According to HSE06 ΔSCF on r²SCAN+rVV10 geometries, a surface Al atom (bonded to 5 O; 1.5 Å below the adsorbate-free surface's top heavy atom) beside reacted CF2 (split into CF (on Al and O) and F (on Al)) on bare alpha-Al2O3 (0001) (coverage 0.73 per nm²) (remark: its lab check passed, but had no case like this; its calibration, in a metal, may not carry over; other products may be lower) has an Al 2p3/2 binding energy (referenced to the vacuum level of the adsorbate-free surface, calibrated to one measured line) of 78.91 eV.
According to RPBE ΔSCF on r²SCAN+rVV10 geometries, an Al atom (bonded to 2 C, and to 2 Ru of the surface) of intact adsorbed AlHMe2 on clean RuAl(110) (coverage 1.00 per nm²) (remark: its lab check passed, but had no case like this; partly dissociated, with a bond stretched by over 18%; its calibration, in a metal, may not carry over; at best metastable, as a reacted form is lower) has an Al 2p3/2 BE (vs. EF, one-point calibration to experiment) of 71.88 eV.